HSE06 gives ZnPdGaO4 (C2/m, No. 12) a calculated VBM–CBM gap of 1.2 eV.
HSE06 predicts that Pr5Si2O8(SeO3)3F (P-1, No. 2) (remark: 4f levels left out) has a calculated VBM–CBM gap of 5.6 eV.
HSE06 gives KNaUBr6 (P-31c, No. 163) a calculated VBM–CBM gap of 3.2 eV.
HSE06 gives SnIrS (P21/c, No. 14) a calculated VBM–CBM gap of 0.8 eV.
HSE06 gives GdAg3Br6 (C2, No. 5) a calculated VBM–CBM gap of 3.3 eV.
HSE06 predicts that CsRb4CuO2Se (P4/mmm) has a calculated VBM–CBM gap of 2.3 eV.
HSE06 gives C8H20Cl4CuN2O4 (P21/c, No. 14) a calculated VBM–CBM gap of 2.9 eV.
HSE06 predicts that Zn2SnTa2O8 (C2/c) has a calculated VBM–CBM gap of 3.7 eV.
HSE06 predicts that C15H15N3O3S (P-1) has a calculated VBM–CBM gap of 4.2 eV.
HSE06 gives Y3Ag3HfTe8 (R-3m, No. 166) a calculated VBM–CBM gap of 1.1 eV.
r²SCAN predicts that Ba2AgZn4Si3 (P-4m2) has a calculated VBM–CBM gap of 0.0 eV.
HSE06 gives Ba(H2S)(SH)2 (Pmc21, No. 26) a calculated VBM–CBM gap of 4.9 eV.
HSE06 gives CsMgNpF6 (Imma, No. 74) a calculated VBM–CBM gap of 3.8 eV.
HSE06 predicts that Ca2PdF6 (P42/mnm, No. 136) has a calculated VBM–CBM gap of 4.3 eV.
HSE06 predicts that CePuCl5 (P21/m, No. 11) has a calculated VBM–CBM gap of 0.8 eV.
HSE06 gives Na2NpGeTe4 (P2/m, No. 10) a calculated VBM–CBM gap of 0.7 eV.